DFT results

AgNi2RuO6 in R3, No. 146 by r2SCAN+U -> silver site moment -0.44 μB, ruthenium site moment 1.15 μB
LaCoNi2 in R3m by r2SCAN meta-GGA -> lanthanum site moment -0.10 μB, cobalt site moment 1.72 μB